Relaxed structures from a DFT study of these cases:
- a Si dangling bond (backed by two Si and one Ge, a model of the Pb1 centre) with N in place of the Si near the interface of SiO2 on Si0.75Ge0.25(001) strained to Si
- a Si dangling bond (backed by two Si and one Ge, a model of the Pb1 centre) near the interface of SiO2 on Si0.75Ge0.25(001) strained to Si

They can include metastable forms and reference structures, such as a clean host or a free molecule. Learned potentials proposed many of the starting structures, and made any amorphous part.

A periodic cell (Ge20H5NO69Si112, charge +1, net moment 1 μB), relaxed in r2SCAN:
207
Lattice="10.8886 0 0 0 10.8886 0 0.5327 0.1803 30.2467" pbc="T T T"
O 2.828 8.175 0.166
O 8.334 2.688 0.26
Si 4.438 4.099 0.613
Si 1.674 7.077 0.6
Si 3.946 9.301 0.629
Si 1.299 1.245 0.691
Si 9.158 9.087 0.738
Si 7.255 1.542 0.758
Si 9.459 3.751 0.834
Si 7.472 7.349 0.753
Si 2.843 5.39 1.846
Si 5.599 8.177 1.937
Si 2.833 0.012 1.981
Si 8.337 5.498 1.974
Si 0.108 8.181 1.974
Si 5.692 2.746 2.059
Si 8.303 10.824 2.1
Si 0.065 2.57 2.171
Si 4.228 1.374 3.326
Si 1.523 4.036 3.304
Si 4.224 6.75 3.256
Si 1.485 9.524 3.35
Si 7.017 4.121 3.399
Si 9.717 6.776 3.379
Si 6.868 9.518 3.406
Si 9.629 1.252 3.515
Si 2.888 2.73 4.719
Si 2.889 8.139 4.669
Si 8.311 8.154 4.722
Si 8.329 2.726 4.795
Ge 0.162 5.372 4.761
Ge 5.551 5.422 4.752
Ge 5.524 10.879 4.795
Ge 0.136 10.792 4.852
Ge 1.555 6.79 6.133
Si 4.178 9.466 6.149
Ge 1.532 1.365 6.158
Ge 6.95 1.369 6.18
Si 4.21 4.046 6.155
Si 9.691 4.021 6.191
Ge 6.962 6.805 6.156
Si 9.627 9.442 6.194
Si 8.325 5.391 7.536
Si 0.133 8.113 7.539
Si 2.861 10.84 7.543
Si 0.148 2.686 7.597
Si 5.565 2.721 7.557
Si 2.889 5.407 7.559
Si 5.562 8.157 7.555
Si 8.31 10.846 7.565
Si 4.207 1.342 8.876
Si 9.654 1.316 8.944
Si 1.551 4.029 8.925
Si 6.969 4.039 8.903
Si 4.222 6.787 8.928
Si 9.672 6.752 8.891
Si 1.496 9.473 8.886
Si 6.943 9.493 8.918
Si 2.929 2.694 10.313
Si 8.3 2.696 10.316
Ge 5.597 5.391 10.312
Ge 11.028 5.376 10.295
Si 8.321 8.114 10.254
Si 2.862 8.169 10.292
Ge 11.014 10.792 10.327
Ge 5.538 10.871 10.29
Ge 1.571 1.301 11.683
Ge 6.883 1.374 11.738
Si 4.282 4.016 11.744
Si 9.674 4.014 11.695
Ge 1.528 6.778 11.697
Ge 6.991 6.783 11.719
Si 9.627 9.398 11.699
Si 4.184 9.523 11.698
Si 11.056 2.653 13.023
Si 5.563 8.186 13.025
Si 8.223 10.766 12.993
Si 2.946 5.416 13.057
Si 8.354 5.369 13.104
Si 10.967 8.042 13.117
Si 2.892 10.857 13.174
Si 5.582 2.736 13.279
Si 9.614 1.237 14.221
Si 1.579 4.021 14.327
Si 4.289 6.822 14.402
Si 1.47 9.405 14.393
Si 6.895 9.476 14.438
Si 4.159 1.379 14.645
Si 7.111 4.074 14.607
Si 9.653 6.66 14.571
Si 10.896 10.746 15.6
Si 8.704 2.715 15.825
Si 2.801 8.046 15.756
Si 8.26 8.122 15.806
Ge 11.025 5.101 15.893
Ge 5.798 5.668 15.868
Ge 5.649 10.909 15.925
Si 2.904 2.977 15.979
O 0.828 1.037 16.384
N 10.164 3.44 16.562
Si 9.438 9.658 17.05
Si 4.241 4.505 17.104
Si 3.993 9.563 17.111
Si 7.451 1.159 17.19
Si 1.801 6.394 17.2
Si 0.402 2.322 17.294
O 1.903 2.955 17.351
Ge 6.938 7.132 17.533
O 3.105 5.545 17.7
H 3.034 10.521 17.739
O 8.408 10.798 17.654
O 5.095 3.849 18.321
O 10.06 8.852 18.326
O 6.89 1.913 18.517
O 1.145 7.084 18.51
O 10.701 1.702 18.66
Si 5.384 8.572 18.658
Si 6.404 3.335 19.118
O 7.657 4.377 19.076
O 9.622 6.333 19.183
Si 10.65 7.597 19.164
Si 8.044 5.941 19.363
O 5.956 9.886 19.483
O 4.832 7.534 19.802
Si 10.743 1.433 20.255
O 5.897 3.124 20.621
O 10.997 8.171 20.63
O 0.519 10.87 20.636
O 9.216 1.39 20.819
O 0.688 2.667 20.844
O 7.719 6.248 20.933
O 4.591 0.848 20.967
Si 5.603 10.476 20.962
O 3.275 3.091 21.172
Si 4.7 2.401 21.436
Si 4.594 7.711 21.402
Si 10.852 9.563 21.447
O 6.959 0.131 21.627
O 1.556 5.04 21.614
Si 1.787 3.419 21.743
O 3.061 7.312 21.694
O 9.27 9.812 21.717
O 4.912 9.258 21.787
Si 8.525 0.353 21.865
O 5.561 6.746 22.259
Si 7.042 6.117 22.408
Si 2.286 6.162 22.524
O 6.972 4.569 22.892
O 0.719 9.368 22.86
O 5.157 2.568 22.983
O 1.55 2.855 23.235
O 8.727 0.932 23.35
O 3.395 5.328 23.36
O 7.827 6.969 23.54
O 1.274 6.874 23.554
Si 6.159 3.52 23.833
H 1.987 3.261 23.991
Si 0.657 8.281 24.061
O 10.031 7.983 24.497
O 7.146 2.567 24.684
Si 8.032 1.215 24.771
O 5.287 4.395 24.881
Si 3.865 5.146 24.881
Si 8.643 7.295 24.9
O 7.115 10.816 25.178
O 1.456 8.858 25.327
O 2.708 4.2 25.526
O 3.98 6.582 25.594
O 8.866 5.896 25.712
O 9.24 1.458 25.82
O 7.896 8.361 25.877
O 5.38 8.837 25.984
Si 6.835 9.551 26.158
H 2.899 10.728 26.217
O 0.727 2.677 26.396
Si 2.14 9.542 26.621
Si 4.466 7.68 26.676
Si 2.003 3.565 26.833
Si 10.116 2.268 26.898
O 9.354 3.672 27.222
Si 8.981 5.256 27.195
O 3.157 8.432 27.272
O 3.097 2.636 27.577
O 5.277 4.164 27.64
O 1.001 9.994 27.69
O 6.91 10.164 27.668
O 1.592 4.793 27.793
O 5.303 6.855 27.809
O 7.564 5.45 27.945
O 5.363 1.452 27.964
O 10.156 6.072 27.989
O 10.311 1.244 28.154
Si 4.559 2.829 28.232
Si 5.997 5.472 28.3
Si 6.141 0.236 28.714
Si 0.571 5.536 28.792
Si 11 10.793 28.774
O 9.912 9.764 29.418
O 1.394 6.722 29.523
O 5.086 10.211 29.545
H 7.727 7.287 29.567
O 7.211 0.934 29.703
O 4.429 3.118 29.829
O 10.933 4.446 29.859
O 5.813 5.346 29.921
H 2.378 2.396 29.99
O 1.003 0.319 30.06

A periodic cell (Ge20H5NO69Si112, charge +2), relaxed in r2SCAN:
207
Lattice="10.8886 0 0 0 10.8886 0 0.5327 0.1803 30.2467" pbc="T T T"
O 2.842 8.196 0.17
O 8.343 2.71 0.264
Si 4.456 4.112 0.605
Si 1.689 7.097 0.598
Si 3.958 9.322 0.631
Si 1.312 1.267 0.681
Si 9.173 9.108 0.748
Si 7.273 1.557 0.757
Si 9.467 3.773 0.839
Si 7.486 7.373 0.757
Si 2.861 5.41 1.843
Si 5.613 8.201 1.941
Si 2.849 0.04 1.977
Si 8.351 5.523 1.978
Si 0.127 8.204 1.978
Si 5.709 2.766 2.058
Si 8.324 10.85 2.112
Si 0.08 2.59 2.168
Si 4.244 1.4 3.324
Si 1.539 4.06 3.3
Si 4.24 6.773 3.258
Si 1.506 9.552 3.348
Si 7.031 4.146 3.398
Si 9.733 6.803 3.38
Si 6.882 9.544 3.409
Si 9.65 1.283 3.527
Si 2.907 2.761 4.712
Si 2.91 8.171 4.668
Si 8.329 8.183 4.719
Si 8.349 2.763 4.798
Ge 0.18 5.403 4.756
Ge 5.571 5.449 4.752
Ge 5.541 10.909 4.794
Ge 0.163 10.819 4.856
Ge 1.572 6.823 6.129
Ge 1.562 1.397 6.159
Ge 6.969 1.403 6.177
Si 4.229 4.072 6.153
Si 9.706 4.071 6.195
Ge 6.981 6.837 6.156
Si 4.197 9.497 6.154
Si 9.644 9.474 6.19
Si 2.909 5.44 7.543
Si 8.348 5.449 7.549
Si 0.151 8.151 7.533
Si 0.163 2.72 7.574
Si 5.59 2.754 7.55
Si 5.589 8.193 7.55
Si 2.897 10.882 7.551
Si 8.329 10.878 7.555
Si 4.266 1.368 8.898
Si 9.666 1.361 8.926
Si 1.569 4.054 8.898
Si 6.992 4.075 8.897
Si 4.243 6.82 8.912
Si 9.694 6.823 8.917
Si 1.51 9.519 8.876
Si 6.974 9.526 8.922
Si 2.954 2.727 10.276
Si 8.309 2.72 10.304
Ge 5.627 5.435 10.288
Ge 11.048 5.397 10.258
Si 2.885 8.213 10.253
Si 8.355 8.208 10.301
Ge 5.605 10.893 10.324
Ge 11.027 10.853 10.309
Ge 1.537 6.817 11.634
Ge 1.603 1.339 11.66
Si 9.683 4.048 11.659
Si 4.287 4.057 11.7
Ge 7.017 6.822 11.711
Si 4.203 9.542 11.683
Ge 6.952 1.405 11.807
Si 9.643 9.557 11.762
Si 0.235 2.756 12.962
Si 2.996 5.505 12.985
Si 10.981 8.094 13.025
Si 5.597 8.231 13.009
Si 8.377 5.383 13.076
Si 2.897 10.86 13.144
Si 5.525 2.738 13.234
Si 8.318 10.94 13.235
Si 1.613 4.139 14.266
Si 1.556 9.305 14.34
Si 4.363 6.816 14.383
Si 10.038 1.332 14.46
Si 7.061 4.068 14.517
Si 9.631 6.778 14.481
Si 6.871 9.521 14.475
Si 4.113 1.381 14.637
Ge 0.301 5.464 15.707
Si 2.878 8.003 15.739
Si 11.013 10.469 15.687
Si 8.151 8.059 15.786
Si 8.284 2.534 15.889
Si 2.804 2.969 15.907
Ge 5.758 5.577 15.883
N 9.983 2.346 16.021
Ge 5.499 10.835 15.956
O 0.971 0.47 16.788
Si 9.339 9.535 17.022
O 1.626 2.84 17.1
Si 4.179 4.408 17.11
Si 0.318 1.894 17.222
Si 1.856 6.43 17.23
Si 3.946 9.487 17.186
Si 7.223 0.961 17.283
Ge 6.912 7.027 17.542
O 8.364 10.73 17.617
O 3.069 5.465 17.734
H 2.993 10.394 17.875
O 5.07 3.728 18.28
O 9.978 8.76 18.302
O 1.136 7.089 18.511
O 6.813 1.787 18.617
O 10.554 1.775 18.673
Si 5.393 8.504 18.68
O 7.635 4.279 19.042
Si 6.36 3.257 19.144
O 9.619 6.247 19.183
Si 10.613 7.542 19.166
Si 8.04 5.843 19.368
O 5.957 9.838 19.481
O 4.845 7.467 19.815
Si 10.674 1.433 20.264
O 5.834 3.138 20.642
O 10.944 8.15 20.615
O 0.451 10.853 20.576
O 9.159 1.386 20.845
O 0.654 2.64 20.847
O 4.581 0.824 20.942
O 7.692 6.154 20.922
Si 5.584 10.444 20.963
O 3.229 3.039 21.208
Si 4.582 7.667 21.414
Si 10.815 9.552 21.427
Si 4.662 2.366 21.463
O 1.526 5.014 21.62
O 6.929 10.986 21.644
O 3.046 7.27 21.674
O 9.239 9.797 21.718
Si 1.741 3.393 21.767
O 4.88 9.225 21.769
Si 8.491 0.333 21.894
O 5.56 6.719 22.272
Si 7.032 6.066 22.419
Si 2.263 6.139 22.527
O 0.712 9.365 22.822
O 6.947 4.523 22.902
O 5.143 2.514 23
O 1.482 2.841 23.257
O 8.708 0.914 23.371
O 3.374 5.309 23.357
O 1.26 6.878 23.543
O 7.84 6.927 23.522
Si 6.135 3.481 23.852
H 1.905 3.253 24.019
Si 0.644 8.29 24.042
O 10.013 8.001 24.466
O 7.129 2.546 24.708
Si 8.028 1.203 24.8
O 5.256 4.363 24.883
Si 3.847 5.138 24.882
Si 8.645 7.283 24.888
O 7.116 10.802 25.197
O 1.44 8.879 25.303
O 2.679 4.21 25.53
O 3.99 6.58 25.574
O 8.894 5.892 25.702
O 9.242 1.462 25.833
O 7.878 8.335 25.862
O 5.37 8.842 25.998
Si 6.833 9.534 26.171
H 2.903 10.723 26.209
O 0.73 2.68 26.42
Si 2.13 9.544 26.606
Si 4.454 7.676 26.672
Si 10.115 2.275 26.914
Si 2.01 3.566 26.85
O 9.352 3.679 27.233
Si 8.995 5.267 27.193
O 3.132 8.416 27.252
O 3.123 2.64 27.569
O 5.307 4.165 27.638
O 0.995 10.003 27.677
O 6.927 10.149 27.681
O 1.615 4.792 27.82
O 5.288 6.853 27.808
O 7.576 5.487 27.934
O 5.392 1.457 27.963
O 10.177 6.08 27.981
O 10.309 1.253 28.17
Si 4.584 2.833 28.228
Si 6.01 5.484 28.294
Si 6.163 0.239 28.716
Si 0.586 5.552 28.796
Si 11.011 10.803 28.774
O 9.927 9.778 29.431
O 1.405 6.743 29.526
O 5.099 10.227 29.548
H 7.742 7.311 29.571
O 7.232 0.935 29.711
O 4.45 3.126 29.826
O 10.941 4.473 29.871
O 5.832 5.358 29.918
H 2.382 2.429 29.986
O 1.031 0.332 30.05

A periodic cell (Ge20H5NO69Si112, net moment 2 μB), relaxed in r2SCAN:
207
Lattice="10.8886 0 0 0 10.8886 0 0.5327 0.1803 30.2467" pbc="T T T"
O 2.842 8.19 0.163
O 8.34 2.707 0.258
Si 4.455 4.112 0.628
Si 1.69 7.093 0.614
Si 3.957 9.315 0.644
Si 1.316 1.267 0.702
Si 7.271 1.556 0.773
Si 9.462 3.768 0.848
Si 7.491 7.374 0.771
Si 9.18 9.107 0.763
Si 2.858 5.407 1.848
Si 5.614 8.199 1.947
Si 2.849 0.031 1.986
Si 8.353 5.518 1.982
Si 0.132 8.198 1.983
Si 5.711 2.764 2.066
Si 8.322 10.848 2.112
Si 0.071 2.586 2.175
Si 4.243 1.396 3.336
Si 1.535 4.055 3.31
Si 4.241 6.769 3.27
Si 7.033 4.143 3.413
Si 9.734 6.799 3.388
Si 1.504 9.545 3.365
Si 6.883 9.543 3.419
Si 9.648 1.273 3.539
Si 2.905 2.755 4.717
Si 2.911 8.164 4.672
Si 8.329 8.179 4.721
Si 8.349 2.754 4.8
Ge 0.18 5.398 4.761
Ge 5.57 5.442 4.759
Ge 5.541 10.904 4.8
Ge 0.162 10.815 4.862
Ge 1.572 6.819 6.139
Ge 1.562 1.392 6.171
Ge 6.968 1.399 6.188
Si 4.224 4.067 6.164
Si 9.704 4.061 6.2
Ge 6.982 6.834 6.164
Si 4.196 9.494 6.162
Si 9.643 9.468 6.2
Si 8.345 5.434 7.548
Si 0.15 8.143 7.536
Si 0.164 2.719 7.578
Si 5.585 2.749 7.558
Si 2.907 5.433 7.552
Si 5.589 8.19 7.554
Si 2.896 10.876 7.556
Si 8.329 10.874 7.56
Si 4.259 1.367 8.91
Si 9.664 1.363 8.932
Si 1.564 4.051 8.914
Si 6.982 4.074 8.909
Si 4.24 6.819 8.919
Si 9.692 6.802 8.913
Si 1.505 9.516 8.883
Si 6.97 9.526 8.929
Si 2.947 2.724 10.296
Si 8.308 2.723 10.31
Ge 5.613 5.43 10.303
Ge 11.042 5.389 10.274
Si 2.88 8.207 10.259
Si 8.354 8.183 10.281
Ge 5.609 10.904 10.331
Ge 11.023 10.851 10.304
Ge 1.541 6.808 11.648
Ge 1.584 1.339 11.675
Si 9.677 4.04 11.684
Si 4.278 4.057 11.726
Ge 7.015 6.818 11.712
Si 4.203 9.546 11.681
Si 9.636 9.528 11.728
Ge 6.962 1.406 11.817
Si 11.094 2.724 12.999
Si 2.96 5.477 13.023
Si 10.976 8.101 13.013
Si 5.592 8.23 13.003
Si 8.38 5.401 13.092
Si 2.898 10.866 13.144
Si 8.357 10.914 13.189
Si 5.56 2.764 13.25
Si 1.547 4.142 14.303
Si 1.552 9.314 14.333
Si 4.335 6.841 14.38
Si 6.88 9.536 14.443
Si 9.974 1.3 14.485
Si 9.663 6.789 14.479
Si 4.125 1.401 14.622
Si 7.08 4.1 14.556
Si 2.873 8.033 15.748
Si 11.012 10.465 15.682
Ge 11.076 5.398 15.79
Si 8.159 8.077 15.759
Si 8.314 2.551 15.851
Si 2.804 2.977 15.897
Ge 5.741 5.611 15.859
Ge 5.527 10.867 15.934
N 10.023 2.304 16.043
O 0.978 0.442 16.802
Si 9.329 9.555 17.013
O 1.679 2.796 17.13
Si 4.16 4.447 17.086
Si 7.246 1.018 17.233
Si 0.341 1.881 17.214
Si 1.822 6.456 17.164
Si 3.976 9.522 17.15
Ge 6.912 7.045 17.514
O 8.359 10.758 17.606
O 3.033 5.486 17.706
H 3.048 10.431 17.872
O 5.049 3.777 18.278
O 9.926 8.779 18.327
O 1.121 7.123 18.471
O 6.791 1.803 18.594
Si 5.4 8.515 18.648
O 10.6 1.773 18.689
Si 6.343 3.274 19.11
O 7.62 4.296 19.062
Si 10.604 7.551 19.137
O 9.615 6.251 19.186
Si 8.029 5.864 19.339
O 5.971 9.827 19.493
O 4.831 7.484 19.796
Si 10.677 1.419 20.261
O 5.819 3.139 20.619
O 10.95 8.136 20.604
O 0.456 10.842 20.593
O 9.155 1.36 20.836
O 4.583 0.816 20.95
O 0.628 2.619 20.907
O 7.694 6.183 20.91
Si 5.585 10.434 20.958
O 3.217 3.021 21.216
Si 4.664 2.364 21.444
Si 4.577 7.669 21.389
Si 10.813 9.53 21.413
O 1.523 4.997 21.642
O 3.044 7.259 21.672
O 9.237 9.774 21.719
O 6.923 10.97 21.668
Si 1.737 3.376 21.787
O 4.867 9.223 21.772
Si 8.49 0.311 21.884
O 5.552 6.721 22.258
Si 7.03 6.08 22.392
Si 2.268 6.13 22.526
O 0.706 9.346 22.818
O 6.953 4.535 22.885
O 5.146 2.524 22.985
O 1.505 2.84 23.291
O 8.721 0.891 23.365
O 3.383 5.305 23.362
O 7.824 6.932 23.522
O 1.27 6.865 23.554
Si 6.145 3.487 23.828
H 1.947 3.261 24.036
Si 0.643 8.277 24.038
O 10.014 7.981 24.467
O 7.144 2.549 24.679
Si 8.036 1.202 24.784
O 5.274 4.362 24.876
Si 3.862 5.134 24.883
Si 8.635 7.281 24.882
O 7.115 10.813 25.201
O 1.434 8.873 25.301
O 2.7 4.208 25.542
O 4.004 6.577 25.575
O 8.877 5.894 25.705
O 9.25 1.468 25.818
O 7.882 8.347 25.856
O 5.374 8.844 26.001
Si 6.835 9.543 26.175
H 2.901 10.714 26.202
O 0.735 2.685 26.422
Si 2.126 9.537 26.604
Si 4.461 7.674 26.675
Si 10.119 2.274 26.91
Si 2.015 3.57 26.859
O 9.351 3.677 27.222
Si 8.992 5.265 27.196
O 3.132 8.411 27.244
O 3.122 2.64 27.581
O 5.302 4.165 27.639
O 0.992 10.001 27.671
O 6.925 10.154 27.683
O 1.613 4.798 27.819
O 5.295 6.852 27.808
O 7.574 5.477 27.938
O 5.388 1.454 27.966
O 10.179 6.076 27.975
O 10.307 1.244 28.156
Si 4.584 2.832 28.242
Si 6.008 5.479 28.307
Si 6.16 0.239 28.73
Si 0.583 5.549 28.807
Si 11.015 10.802 28.779
O 9.937 9.777 29.436
O 1.4 6.739 29.533
O 5.096 10.219 29.55
H 7.749 7.316 29.581
O 7.23 0.939 29.713
O 4.457 3.127 29.833
O 10.93 4.46 29.862
O 5.829 5.354 29.923
O 1.048 0.346 30.033
H 2.396 2.434 30.016

A periodic cell (Ge20H5NO69Si112, charge +1, net moment 1 μB), relaxed in HSE06:
207
Lattice="10.8886 0 0 0 10.8886 0 0.5327 0.1803 30.2467" pbc="T T T"
O 2.852 8.189 0.194
O 8.342 2.714 0.289
Si 4.46 4.129 0.63
Si 1.699 7.093 0.63
Si 1.322 1.261 0.71
Si 3.965 9.314 0.666
Si 7.274 1.56 0.785
Si 7.503 7.38 0.8
Si 9.192 9.116 0.783
Si 9.465 3.773 0.87
Si 2.872 5.418 1.866
Si 2.847 0.026 2.001
Si 8.358 5.522 2.006
Si 0.139 8.199 1.997
Si 5.622 8.203 1.967
Si 5.711 2.77 2.068
Si 8.327 10.856 2.127
Si 0.082 2.587 2.183
Si 4.243 1.402 3.337
Si 1.545 4.059 3.315
Si 4.249 6.777 3.287
Si 7.033 4.145 3.42
Si 9.739 6.805 3.4
Si 1.509 9.544 3.379
Si 6.89 9.548 3.429
Si 9.654 1.283 3.55
Si 2.912 2.761 4.72
Si 2.919 8.172 4.683
Si 8.336 8.187 4.726
Si 8.357 2.767 4.807
Ge 0.188 5.403 4.765
Ge 5.576 5.446 4.768
Ge 5.543 10.913 4.802
Ge 0.166 10.819 4.867
Ge 1.579 6.824 6.144
Ge 1.567 1.4 6.172
Ge 6.976 1.406 6.186
Si 4.229 4.071 6.168
Si 9.708 4.078 6.209
Ge 6.987 6.842 6.168
Si 4.201 9.503 6.169
Si 9.647 9.473 6.205
Si 0.156 8.152 7.537
Si 0.166 2.727 7.576
Si 5.596 2.756 7.554
Si 2.914 5.438 7.551
Si 8.354 5.456 7.56
Si 5.594 8.198 7.556
Si 2.901 10.886 7.559
Si 8.334 10.879 7.558
Si 4.272 1.374 8.902
Si 9.665 1.371 8.924
Si 1.571 4.056 8.906
Si 6.99 4.083 8.902
Si 4.242 6.827 8.916
Si 9.699 6.831 8.928
Si 1.508 9.523 8.88
Si 6.979 9.531 8.927
Si 2.962 2.734 10.276
Si 8.311 2.729 10.3
Ge 5.622 5.44 10.291
Ge 11.052 5.399 10.264
Si 2.881 8.214 10.252
Si 8.363 8.221 10.306
Ge 5.611 10.898 10.323
Ge 11.025 10.866 10.298
Ge 1.534 6.826 11.643
Ge 1.612 1.34 11.65
Si 9.682 4.046 11.662
Si 4.276 4.073 11.707
Ge 7.023 6.826 11.705
Si 4.204 9.542 11.676
Ge 6.95 1.419 11.804
Si 9.646 9.582 11.767
Si 0.247 2.753 12.954
Si 2.968 5.495 13.008
Si 10.972 8.114 13.022
Si 5.592 8.224 12.996
Si 8.395 5.405 13.072
Si 2.902 10.857 13.133
Si 5.526 2.751 13.225
Si 8.307 10.95 13.24
Si 1.563 4.158 14.286
Si 1.587 9.287 14.33
Si 10.086 1.278 14.425
Si 4.364 6.813 14.377
Si 7.072 4.083 14.494
Si 9.655 6.79 14.472
Si 6.856 9.519 14.461
Si 4.109 1.394 14.615
Si 11.022 10.413 15.671
Ge 11.079 5.398 15.771
Si 2.892 7.992 15.75
Si 8.127 8.043 15.754
Si 8.287 2.525 15.866
Si 2.778 2.961 15.878
Ge 5.745 5.562 15.881
Ge 5.482 10.836 15.933
N 9.951 2.22 15.998
O 0.933 0.395 16.819
Si 9.307 9.521 16.985
O 1.601 2.772 17.056
Si 4.135 4.405 17.094
Si 7.2 0.96 17.247
Si 11.184 1.834 17.204
Si 1.817 6.434 17.168
Si 3.947 9.495 17.166
Ge 6.896 7.025 17.529
O 8.351 10.738 17.567
O 3.021 5.457 17.7
H 2.999 10.402 17.858
O 5.032 3.739 18.275
O 9.933 8.756 18.278
O 1.108 7.103 18.461
O 6.801 1.815 18.565
O 10.551 1.778 18.669
Si 5.382 8.509 18.664
O 7.599 4.294 19.039
Si 6.329 3.267 19.117
Si 10.598 7.549 19.129
O 9.602 6.255 19.184
Si 8.025 5.853 19.361
O 5.952 9.831 19.481
O 4.832 7.479 19.806
Si 10.668 1.437 20.255
O 5.813 3.117 20.616
O 10.942 8.167 20.573
O 0.45 10.863 20.574
O 9.158 1.385 20.849
O 0.642 2.642 20.85
O 4.576 0.807 20.947
O 7.698 6.148 20.926
Si 5.582 10.432 20.959
O 3.216 3.016 21.213
Si 4.583 7.665 21.402
Si 10.813 9.551 21.403
Si 4.654 2.351 21.451
O 1.531 5.003 21.635
O 6.929 10.974 21.634
O 3.053 7.256 21.675
O 9.24 9.796 21.702
Si 1.733 3.383 21.77
O 4.877 9.22 21.77
Si 8.489 0.325 21.886
O 5.567 6.726 22.258
Si 7.032 6.066 22.415
Si 2.267 6.135 22.531
O 0.702 9.353 22.801
O 6.928 4.526 22.899
O 5.143 2.507 22.982
O 1.474 2.83 23.258
O 8.699 0.89 23.367
O 3.371 5.31 23.37
O 1.263 6.882 23.537
O 7.832 6.913 23.536
Si 6.126 3.473 23.84
H 1.879 3.248 24.022
Si 0.637 8.29 24.029
O 10.009 7.989 24.45
O 7.128 2.54 24.683
Si 8.03 1.204 24.794
O 5.239 4.332 24.88
Si 3.845 5.13 24.891
Si 8.642 7.286 24.893
O 7.118 10.815 25.219
O 1.422 8.889 25.29
O 2.668 4.223 25.545
O 4.017 6.569 25.574
O 8.897 5.91 25.725
O 9.25 1.486 25.81
O 7.888 8.357 25.855
O 5.383 8.836 26.01
Si 6.836 9.545 26.188
H 2.894 10.716 26.2
O 0.737 2.683 26.435
Si 2.12 9.537 26.599
Si 4.463 7.668 26.674
Si 10.118 2.276 26.912
Si 2.012 3.574 26.869
O 9.357 3.682 27.227
Si 9.003 5.27 27.21
O 3.129 8.405 27.224
O 3.135 2.657 27.577
O 5.33 4.159 27.652
O 0.995 9.993 27.677
O 6.913 10.158 27.694
O 1.61 4.787 27.843
O 5.291 6.843 27.809
O 7.584 5.49 27.946
O 5.381 1.457 28.003
O 10.187 6.073 27.997
O 10.3 1.23 28.144
Si 4.589 2.843 28.254
Si 6.018 5.482 28.312
Si 6.163 0.241 28.75
Si 0.588 5.547 28.828
Si 11.018 10.8 28.779
O 9.952 9.779 29.459
O 1.415 6.728 29.557
H 7.765 7.312 29.614
O 5.114 10.222 29.585
O 7.236 0.941 29.73
O 4.442 3.158 29.838
O 10.932 4.473 29.894
O 5.836 5.365 29.928
O 1.05 0.364 30.025
H 2.433 2.427 30.046
